Relaxed structures from a DFT study of interstitial Na at the threading screw (c-type) dislocation in GaN (P63mc)

They can include metastable forms and reference structures, such as a clean host or a free molecule. Learned potentials proposed many of the starting structures, and made any amorphous part.

The defect in the dipole's cell (Ga336N336Na, charge +3), relaxed in r2SCAN:
673
Lattice="17.5781 -19.2567 2.5678 20.6375 19.2567 -2.5087 0 0 10.3674" pbc="T T T"
N 16.968 10.532 -1.357
N 15.38 13.298 -1.418
N 20.141 10.549 -1.254
N 23.314 10.563 -1.307
N 24.892 13.335 -1.293
N 18.546 13.311 -1.205
N 21.72 13.324 -1.168
N 20.112 16.085 -0.956
N 23.287 16.096 -0.992
Ga 13.753 8.695 -0.934
Ga 26.512 8.746 -0.88
Ga 15.347 11.446 -0.823
Ga 15.35 5.951 -0.672
Ga 24.919 5.991 -0.669
Ga 16.944 8.7 -0.699
Ga 23.325 8.73 -0.668
Ga 24.918 11.484 -0.732
Ga 20.135 8.715 -0.607
Ga 18.536 11.454 -0.633
Ga 21.727 11.47 -0.604
Ga 16.932 14.201 -0.593
Ga 18.543 5.963 -0.52
Ga 21.732 5.978 -0.517
Ga 20.124 14.21 -0.47
Ga 23.314 14.223 -0.512
Ga 16.958 3.216 -0.339
Ga 20.145 3.226 -0.288
Ga 23.327 3.244 -0.348
Ga 18.516 16.953 -0.252
N 4.251 3.232 -0.242
Ga 21.699 16.963 -0.226
Ga 12.21 0.48 -0.006
Ga 15.387 0.473 -0.024
Ga 18.566 0.473 -0.008
Ga 21.73 0.482 0.002
Ga 24.863 0.512 -0.026
N 7.497 3.22 0.07
N 32.878 3.34 0.071
Ga 2.633 2.284 0.24
N 9.301 0.323 0.276
Ga 23.369 -2.276 0.367
Na 30.302 1.111 0.433
Ga 5.826 2.28 0.365
Ga 34.464 2.261 0.432
Ga 13.829 -2.277 0.466
N 9.051 5.943 0.5
N 31.251 5.993 0.532
Ga 26.548 -2.288 0.608
N 29.605 3.33 0.716
N 10.619 8.695 0.682
Ga 24.966 -5.041 0.766
N 8.952 -3.143 0.772
N 10.73 3.211 0.814
N 29.655 8.751 0.754
N 7.428 -5.916 0.921
Ga 12.247 -5.022 0.899
Ga 10.648 -2.263 0.902
Ga 9.048 2.393 0.875
Ga 7.394 5.031 0.876
Ga 32.999 5.217 0.901
N 28.008 6.033 0.944
N 12.222 5.94 0.963
N 13.793 8.691 1.021
Ga 10.651 -7.757 1.145
N 31.37 -3.162 1.103
Ga 8.985 7.776 1.142
N 26.468 8.761 1.075
N 15.39 11.437 1.13
Ga 28.147 -5.027 1.162
Ga 31.404 3.189 1.172
N 24.891 11.51 1.222
N 5.81 -3.16 1.317
N 15.375 5.919 1.284
N 24.894 5.964 1.286
N 16.966 8.685 1.254
N 20.139 8.705 1.345
N 23.31 8.726 1.285
N 18.553 11.461 1.319
N 21.723 11.483 1.349
Ga 29.738 -7.803 1.423
Ga 9.062 -4.983 1.36
N 13.8 3.142 1.425
N 26.498 3.19 1.355
Ga 10.583 5.034 1.387
Ga 29.626 5.19 1.381
N 18.553 5.932 1.434
N 21.729 5.948 1.437
N 16.976 14.22 1.358
N 23.303 14.259 1.441
Ga 7.473 -7.759 1.503
N 34.514 -3.166 1.499
Ga 29.747 -2.223 1.532
Ga 12.165 7.786 1.523
N 20.135 14.238 1.482
Ga 31.327 -5.046 1.646
N 28.294 0.393 1.645
N 16.973 3.166 1.617
N 23.334 3.185 1.609
Ga 28.091 7.869 1.569
Ga 13.758 10.528 1.625
N 7.17 -0.375 1.686
N 20.155 3.179 1.668
Ga 26.511 10.594 1.722
N 18.548 16.998 1.7
N 21.708 17.005 1.727
Ga 5.869 -5.029 1.785
N 4.162 -0.392 1.811
N 32.851 -0.333 1.839
Ga 26.501 5.08 1.843
Ga 15.35 7.781 1.824
Ga 15.37 13.247 1.814
Ga 7.394 -2.27 1.891
N 1.018 -0.408 1.855
N 36.06 -0.406 1.917
N 15.405 0.402 1.933
N 18.583 0.42 1.947
N 24.971 0.417 1.933
Ga 28.079 2.32 1.927
Ga 13.757 5.035 1.857
Ga 24.919 7.826 1.854
Ga 16.951 10.522 1.874
Ga 23.327 10.566 1.924
Ga 24.92 13.329 1.936
N 29.578 -0.256 2.035
N 12.24 0.32 1.958
N 21.769 0.426 1.958
Ga 12.225 2.254 2.044
Ga 18.544 7.79 1.984
Ga 21.733 7.807 1.996
Ga 20.138 10.544 1.976
Ga 18.544 13.279 2.023
Ga 32.899 -2.289 2.121
Ga 16.952 5.043 2.085
Ga 23.326 5.064 2.085
Ga 21.729 13.302 2.061
Ga 4.24 -2.281 2.192
N 20.203 -2.324 2.247
N 2.621 2.348 2.196
Ga 20.141 5.052 2.153
Ga 23.314 16.058 2.236
N 15.391 -16.028 2.34
N 18.608 -16.025 2.262
N 17.01 -2.33 2.264
N 23.405 -2.327 2.324
Ga 8.777 0.361 2.307
Ga 15.383 2.296 2.305
Ga 24.921 2.317 2.286
N 5.81 2.37 2.314
Ga 20.126 16.037 2.272
N 13.826 -2.344 2.419
Ga 18.562 2.302 2.385
Ga 21.743 2.309 2.387
N 34.441 2.356 2.392
N 17.018 -13.282 2.515
N 20.218 -13.288 2.514
N 18.612 -5.064 2.473
N 21.808 -5.066 2.519
N 18.616 -10.544 2.606
N 17.018 -7.795 2.625
N 20.213 -7.807 2.608
N 15.414 -5.067 2.574
N 26.633 -2.354 2.576
Ga 2.596 0.46 2.595
Ga 5.702 0.47 2.6
N 23.428 -13.299 2.692
N 13.871 -13.206 2.665
N 21.817 -10.552 2.679
N 15.429 -10.514 2.689
N 23.41 -7.81 2.742
N 25.002 -5.065 2.72
Ga 26.511 -0.464 2.749
Ga 13.851 -0.448 2.741
Ga 17.001 -0.448 2.687
Ga 20.172 -0.446 2.689
Ga 23.346 -0.442 2.715
Ga 34.497 0.442 2.691
Ga 37.657 0.45 2.674
Ga 17.021 -16.979 2.816
N 13.813 -7.794 2.796
Ga 31.463 0.62 2.783
N 8.98 2.227 2.846
N 7.433 5.035 2.829
N 25.015 -10.562 2.907
N 12.211 -10.513 2.928
N 12.221 -5.065 2.852
N 10.662 -2.356 2.872
N 31.258 2.521 2.889
N 32.868 5.103 2.856
N 26.598 -7.814 3.019
Ga 18.609 -3.197 2.965
Ga 21.788 -3.197 2.999
Ga 4.203 3.208 2.984
Ga 18.62 -14.221 3.07
N 10.608 -7.753 3.103
N 28.196 -5.08 3.116
Ga 15.439 -3.199 3.054
Ga 10.805 -0.492 3.077
N 9.031 7.756 3.099
Ga 15.455 -14.218 3.151
Ga 21.796 -14.225 3.152
Ga 17.03 -11.458 3.245
Ga 20.206 -11.466 3.24
Ga 20.203 -5.953 3.17
Ga 17.028 -5.946 3.195
Ga 24.975 -3.192 3.169
Ga 15.443 -8.685 3.344
Ga 18.616 -8.706 3.252
Ga 21.794 -8.713 3.314
Ga 23.379 -5.956 3.296
N 9.008 -4.969 3.322
Ga 12.293 -3.216 3.342
Ga 7.375 3.163 3.288
N 10.63 4.969 3.349
N 29.624 5.082 3.329
Ga 23.384 -11.474 3.398
Ga 13.868 -11.392 3.409
N 29.785 -7.808 3.38
Ga 13.85 -5.95 3.378
Ga 32.995 3.256 3.4
Ga 24.969 -8.723 3.525
N 7.431 -7.738 3.46
N 29.917 -2.474 3.47
N 12.206 7.749 3.48
N 28.064 7.823 3.522
Ga 12.244 -8.672 3.578
Ga 26.548 -5.972 3.582
N 31.414 -5.088 3.597
N 13.792 10.521 3.58
Ga 10.659 -11.407 3.715
Ga 10.651 -5.915 3.726
N 5.841 -4.969 3.743
Ga 28.182 -3.261 3.675
Ga 8.98 5.922 3.727
N 26.483 10.58 3.676
N 27.977 2.27 3.849
N 13.8 4.987 3.814
N 26.465 5.047 3.796
Ga 31.298 5.988 3.753
N 15.38 7.761 3.779
N 24.897 7.807 3.808
N 16.969 10.529 3.826
N 15.381 13.291 3.765
Ga 9.062 -8.666 3.912
Ga 28.149 -8.723 3.851
N 7.422 -2.154 3.851
N 18.556 7.776 3.937
N 21.728 7.792 3.948
Ga 10.572 8.69 3.91
N 20.143 10.547 3.929
N 23.313 10.565 3.877
N 24.891 13.336 3.891
Ga 29.751 -5.983 4.005
Ga 9.063 -3.151 3.985
N 12.252 2.188 3.992
Ga 10.604 3.165 4.037
Ga 29.611 3.277 3.993
N 16.97 5.01 4.038
N 23.308 5.038 4.037
Ga 29.7 8.746 3.985
N 18.552 13.302 3.975
N 21.721 13.324 4.015
Ga 7.473 -5.914 4.148
N 32.993 -2.264 4.063
N 4.248 -2.229 4.147
Ga 29.729 -0.688 4.097
N 20.143 5.025 4.106
N 24.877 2.282 4.236
Ga 12.163 5.937 4.191
Ga 28.085 6.015 4.198
N 20.114 16.082 4.228
N 23.287 16.097 4.192
N 15.386 2.249 4.258
N 18.56 2.265 4.338
N 21.729 2.274 4.34
Ga 13.754 8.693 4.251
Ga 26.508 8.751 4.308
Ga 31.401 -3.316 4.357
Ga 15.347 11.441 4.362
Ga 5.885 -3.171 4.545
N 2.638 0.501 4.548
N 5.834 0.536 4.53
Ga 15.351 5.951 4.513
Ga 24.909 5.998 4.518
Ga 16.944 8.699 4.485
Ga 23.322 8.733 4.516
Ga 18.538 11.449 4.549
Ga 24.916 11.486 4.453
N 16.968 -0.487 4.641
N 20.15 -0.483 4.642
N 34.503 0.491 4.642
N 37.67 0.493 4.627
Ga 26.486 3.263 4.599
Ga 20.135 8.714 4.576
Ga 21.727 11.47 4.58
Ga 16.941 14.186 4.586
Ga 34.532 -3.244 4.716
N 13.758 -0.496 4.695
N 23.302 -0.484 4.665
N 26.379 -0.49 4.693
N 31.318 0.406 4.688
Ga 13.759 3.209 4.654
Ga 18.542 5.963 4.664
Ga 21.728 5.98 4.668
Ga 20.125 14.207 4.713
Ga 23.314 14.224 4.672
N 17.007 -16.917 4.773
Ga 16.957 3.216 4.845
Ga 23.314 3.246 4.839
N 18.59 -3.224 4.919
Ga 7.472 -0.402 4.93
Ga 27.985 0.494 4.905
N 4.246 3.236 4.941
Ga 20.14 3.226 4.897
Ga 18.516 16.945 4.932
N 18.607 -14.176 5.023
N 15.382 -3.222 5.009
N 21.792 -3.228 4.954
N 10.423 -0.349 5.034
Ga 21.699 16.963 4.957
N 15.409 -14.175 5.106
N 21.804 -14.175 5.104
N 17 -5.958 5.149
N 20.204 -5.966 5.124
N 24.991 -3.237 5.125
Ga 1.053 -0.464 5.086
Ga 4.243 -0.451 5.05
Ga 32.927 -0.532 5.064
Ga 36.092 -0.483 5.148
N 17.007 -11.437 5.198
N 20.208 -11.443 5.192
N 18.606 -8.701 5.205
Ga 12.193 0.488 5.201
Ga 15.38 0.474 5.164
Ga 18.56 0.473 5.176
Ga 21.723 0.482 5.185
Ga 24.854 0.511 5.164
N 15.405 -8.688 5.297
N 21.809 -8.714 5.268
N 23.405 -5.977 5.251
N 13.79 -5.948 5.333
N 12.152 -3.191 5.304
N 7.489 3.222 5.252
N 32.852 3.233 5.314
N 23.411 -11.465 5.352
N 13.812 -11.418 5.362
N 9.236 0.418 5.401
Ga 2.631 2.286 5.425
Ga 18.609 -16.05 5.49
N 12.199 -8.684 5.533
N 25.006 -8.734 5.48
N 26.599 -5.984 5.538
Ga 17.001 -2.279 5.494
Ga 20.184 -2.279 5.475
Ga 23.361 -2.275 5.549
Ga 15.442 -16.054 5.559
N 28.208 -3.222 5.624
Ga 13.818 -2.275 5.65
Ga 34.502 2.245 5.633
Ga 5.817 2.286 5.553
Ga 17.028 -13.292 5.746
Ga 20.2 -13.296 5.744
N 10.612 -11.439 5.666
N 10.585 -5.922 5.684
Ga 18.607 -5.031 5.704
Ga 21.787 -5.037 5.748
N 9.051 5.938 5.684
N 31.246 5.977 5.704
Ga 18.614 -10.539 5.837
N 28.195 -8.738 5.808
Ga 20.203 -7.789 5.838
Ga 15.424 -5.027 5.805
Ga 26.531 -2.287 5.769
Ga 13.873 -13.259 5.926
Ga 23.381 -13.315 5.918
Ga 21.795 -10.551 5.908
Ga 15.442 -10.522 5.926
N 9.018 -8.683 5.867
Ga 17.024 -7.778 5.858
Ga 24.961 -5.045 5.948
Ga 31.288 2.272 5.919
N 29.613 3.218 5.923
N 10.618 8.688 5.865
N 29.661 8.739 5.939
Ga 13.837 -7.773 6.027
Ga 23.382 -7.801 5.972
N 29.789 -5.967 5.962
N 8.938 -3.137 5.96
N 10.734 3.208 6.01
Ga 24.975 -10.568 6.136
N 7.425 -5.915 6.103
Ga 12.24 -5.014 6.083
Ga 10.627 -2.257 6.116
Ga 9.039 2.394 6.069
Ga 7.39 5.031 6.059
Ga 32.897 5.059 6.101
N 12.222 5.937 6.146
N 28.07 5.974 6.148
Ga 12.248 -10.515 6.159
Ga 26.556 -7.812 6.245
N 13.794 8.686 6.205
Ga 10.65 -7.754 6.331
Ga 28.127 -5.061 6.341
N 31.382 -3.178 6.286
Ga 8.983 7.771 6.325
N 26.485 8.738 6.261
N 15.392 11.425 6.314
N 16.967 8.679 6.439
N 24.897 11.501 6.407
Ga 9.057 -4.981 6.546
N 5.808 -3.159 6.502
Ga 29.72 5.061 6.545
N 15.374 5.915 6.469
N 24.909 5.954 6.472
N 20.143 8.699 6.529
N 23.316 8.72 6.47
N 18.56 11.447 6.502
N 21.726 11.479 6.533
N 16.992 14.183 6.538
Ga 29.739 -7.808 6.607
Ga 29.674 -2.322 6.63
N 13.798 3.134 6.614
N 26.511 3.167 6.556
Ga 10.584 5.032 6.577
N 18.555 5.929 6.618
N 21.734 5.944 6.622
N 23.306 14.255 6.625
Ga 7.471 -7.757 6.687
N 34.532 -3.192 6.668
Ga 12.165 7.782 6.708
Ga 28.112 7.827 6.746
N 20.139 14.234 6.666
Ga 31.327 -5.057 6.838
N 16.972 3.164 6.802
N 23.335 3.182 6.796
Ga 13.758 10.523 6.81
N 7.16 -0.373 6.864
N 28.177 0.357 6.872
N 20.154 3.178 6.852
Ga 26.518 10.577 6.904
N 18.546 16.988 6.887
N 21.71 17.004 6.911
Ga 5.868 -5.027 6.969
N 1.018 -0.408 7.041
N 4.161 -0.389 7
N 32.919 -0.413 7.003
Ga 13.755 5.029 7.042
Ga 26.527 5.061 7.016
Ga 15.35 7.777 7.008
Ga 24.928 7.816 7.037
Ga 15.373 13.236 6.996
Ga 7.387 -2.256 7.08
N 36.065 -0.414 7.108
N 12.229 0.291 7.149
N 15.402 0.396 7.119
N 18.58 0.419 7.131
N 21.761 0.425 7.142
N 24.943 0.414 7.124
Ga 28.139 2.292 7.057
Ga 16.954 10.516 7.058
Ga 23.331 10.561 7.107
Ga 24.922 13.321 7.119
N 29.436 -0.342 7.182
Ga 12.228 2.229 7.235
Ga 18.546 7.787 7.168
Ga 21.738 7.803 7.18
Ga 20.144 10.537 7.161
Ga 18.555 13.262 7.208
Ga 21.733 13.299 7.245
Ga 32.922 -2.335 7.304
Ga 16.952 5.041 7.269
Ga 20.144 5.05 7.337
Ga 23.334 5.061 7.268
N 18.61 -16.022 7.445
Ga 4.239 -2.28 7.375
N 17.009 -2.333 7.448
N 20.198 -2.326 7.431
N 2.618 2.349 7.38
Ga 23.316 16.056 7.419
N 15.401 -16.025 7.517
N 23.393 -2.329 7.508
Ga 8.796 0.348 7.499
Ga 15.383 2.29 7.489
Ga 24.929 2.313 7.466
N 5.804 2.372 7.502
Ga 20.129 16.036 7.456
N 13.828 -2.358 7.601
Ga 18.562 2.3 7.569
Ga 21.744 2.308 7.571
N 34.452 2.333 7.588
N 17.005 -13.285 7.699
N 20.213 -13.287 7.698
N 18.609 -5.068 7.657
N 21.801 -5.069 7.702
N 26.606 -2.372 7.745
N 18.61 -10.547 7.79
N 17.012 -7.805 7.81
N 20.21 -7.81 7.791
N 15.415 -5.074 7.758
Ga 31.342 0.407 7.755
Ga 2.595 0.461 7.78
Ga 5.71 0.47 7.784
N 13.805 -13.274 7.874
N 23.424 -13.301 7.873
N 21.814 -10.554 7.862
N 15.411 -10.539 7.877
N 23.405 -7.815 7.926
N 24.99 -5.074 7.903
Ga 13.841 -0.459 7.92
Ga 16.999 -0.451 7.87
Ga 26.503 -0.469 7.874
Ga 20.168 -0.447 7.873
Ga 23.337 -0.444 7.898
Ga 34.483 0.422 7.882
Ga 37.655 0.449 7.857
Ga 17.027 -16.977 8.001
N 13.813 -7.806 7.979
N 12.229 -5.085 8.034
N 8.963 2.262 8.034
N 31.252 2.324 7.955
N 7.423 5.052 8.013
N 32.858 5.079 8.049
N 25.01 -10.572 8.09
N 12.205 -10.525 8.112
Ga 18.607 -3.2 8.149
N 10.677 -2.419 8.072
N 26.585 -7.839 8.2
Ga 15.441 -3.205 8.237
Ga 21.782 -3.2 8.183
Ga 4.199 3.211 8.168
Ga 15.435 -14.222 8.336
Ga 18.613 -14.22 8.253
Ga 21.792 -14.223 8.335
N 10.61 -7.764 8.287
N 28.156 -5.15 8.295
Ga 24.96 -3.197 8.349
Ga 10.714 -0.537 8.272
N 9.03 7.76 8.283
Ga 17.023 -11.464 8.429
Ga 20.202 -11.467 8.424
Ga 18.613 -8.71 8.436
Ga 17.026 -5.954 8.379
Ga 20.199 -5.956 8.354
Ga 15.436 -8.703 8.527
Ga 21.789 -8.716 8.498
Ga 23.37 -5.961 8.479
N 9.007 -4.99 8.504
Ga 12.305 -3.238 8.534
N 29.822 -2.687 8.54
Ga 7.372 3.178 8.463
Ga 32.884 3.192 8.453
N 10.628 4.972 8.536
N 29.656 5.053 8.503
Ga 23.379 -11.478 8.582
Ga 13.841 -11.441 8.589
N 29.782 -7.823 8.563
N 7.432 -7.749 8.643
Ga 13.854 -5.964 8.561
Ga 24.959 -8.737 8.71
N 12.206 7.749 8.665
N 28.071 7.812 8.701
Ga 12.243 -8.685 8.762
Ga 26.517 -6.008 8.772
N 31.411 -5.118 8.786
N 13.792 10.524 8.765
Ga 10.659 -11.439 8.892
Ga 10.655 -5.926 8.908
N 5.841 -4.978 8.926
Ga 28.094 -3.346 8.855
Ga 8.977 5.925 8.909
Ga 31.31 5.976 8.924
N 26.486 10.575 8.858
Ga 28.145 -8.732 9.035
N 7.426 -2.178 9.037
N 28.045 2.249 9.039
N 13.798 4.986 8.998
N 26.479 5.034 8.971
N 15.38 7.761 8.963
N 24.902 7.801 8.991
Ga 9.063 -8.678 9.095
Ga 29.611 -0.935 9.102
Ga 29.713 3.243 9.095
N 18.557 7.776 9.121
N 21.73 7.792 9.132
Ga 10.573 8.692 9.094
Ga 29.742 -5.998 9.186
Ga 9.073 -3.172 9.159
N 33.026 -2.378 9.238
N 12.24 2.181 9.181
Ga 10.567 3.149 9.183
N 16.971 5.01 9.222
N 23.315 5.035 9.22
Ga 29.703 8.741 9.163
Ga 7.473 -5.925 9.332
N 4.25 -2.233 9.33
N 20.146 5.025 9.29
N 15.386 2.249 9.442
N 24.9 2.279 9.419
Ga 12.16 5.935 9.374
Ga 28.098 6 9.353
Ga 31.375 -3.331 9.527
N 31.263 -0.214 9.508
N 18.564 2.265 9.522
N 21.738 2.274 9.524
Ga 5.884 -3.181 9.725
N 2.64 0.499 9.733
N 5.861 0.523 9.721
N 16.975 -0.487 9.824
N 20.157 -0.482 9.827
N 34.447 0.474 9.84
N 37.656 0.491 9.812
Ga 13.754 3.208 9.832
Ga 26.518 3.258 9.766
Ga 34.552 -3.292 9.906
N 13.774 -0.503 9.878
N 23.314 -0.485 9.852
N 26.394 -0.508 9.853
N 17.005 -16.917 9.958
Ga 27.928 0.51 10.041
N 18.595 -3.224 10.103
N 21.798 -3.227 10.139
Ga 7.505 -0.435 10.093
N 18.606 -14.177 10.207
N 15.39 -3.225 10.193
Ga 32.908 -0.622 10.219
Ga 4.25 -0.455 10.229
N 15.412 -14.182 10.29
N 21.802 -14.172 10.288
N 17.003 -5.96 10.332
N 20.206 -5.966 10.308
N 25.006 -3.232 10.312
Ga 1.049 -0.465 10.268
Ga 36.073 -0.485 10.326
N 10.494 -0.425 10.26
N 17.008 -11.439 10.382
N 20.207 -11.441 10.376
N 18.607 -8.702 10.389
N 23.409 -5.974 10.435
N 23.409 -11.458 10.536
N 13.81 -11.427 10.541
N 15.406 -8.693 10.48
N 21.81 -8.711 10.451
N 13.796 -5.955 10.517
N 12.175 -3.209 10.496
Ga 15.432 -16.06 10.749
Ga 18.606 -16.05 10.673
N 12.201 -8.688 10.718
N 25.009 -8.728 10.666
N 26.61 -5.971 10.731
Ga 17.006 -2.279 10.677
Ga 20.188 -2.279 10.659
N 28.245 -3.175 10.826
Ga 17.027 -13.295 10.928
Ga 20.199 -13.295 10.927
N 10.615 -11.447 10.851
N 10.589 -5.926 10.867
Ga 18.609 -5.031 10.887
Ga 21.79 -5.036 10.933
Ga 18.614 -10.539 11.021
N 28.196 -8.736 10.992
Ga 17.024 -7.78 11.04
Ga 20.204 -7.788 11.022
Ga 15.427 -5.029 10.988
Ga 13.861 -13.278 11.076
Ga 23.376 -13.306 11.103
Ga 15.438 -10.528 11.103
Ga 21.793 -10.547 11.093
N 9.02 -8.687 11.05
N 29.79 -5.962 11.144
Ga 13.839 -7.777 11.21
Ga 23.384 -7.798 11.156
Ga 24.976 -10.563 11.32
Ga 12.25 -10.521 11.337
Ga 26.562 -7.802 11.432
